Computed values

Within LDA, a bilayer of BiTeI (Te-Bi-I from the bottom) on BiTeI (I-Bi-Te from the bottom) in AcB AcB stacking (sites lettered from the bottom, anions in capitals) (remark: not checked against measurements) is found to have an energy relative to AcB CbA stacking of -51.50 meV per unit cell, an interlayer spacing between the facing atomic planes of 2.731 Å, an interlayer shear mode of rigid layers of 20.5 cm-1 and an interlayer breathing mode of rigid layers of 26.1 cm-1.